r2SCAN run on Li3IrH6 [Pnma] finished: average QTAIM atomic volume of Li = 3.6 Å³, average QTAIM atomic volume of Ir = 21.5 Å³, average QTAIM atomic volume of H = 8.8 Å³
r2SCAN run on ZrPd4Zn3 [R-3m] finished: PDOS(EF) of zirconium 4d orbitals per eV per atom of Zr = 0.88, PDOS(EF) of palladium 4d orbitals per eV per atom of Pd = 0.24, PDOS(EF) of zinc 3d orbitals per eV per atom of Zn = 0.007
r2SCAN run on Ba2PtZn2 [C2/m] finished: nearest-neighbour bond length d(Pt–Zn) = 2.56 Å, nearest-neighbour bond length d(Ba–Pt) = 3.31 Å
r2SCAN run on Ni2Pt5B4 [C2/m] finished: atomic volume = 11.6 Å³/atom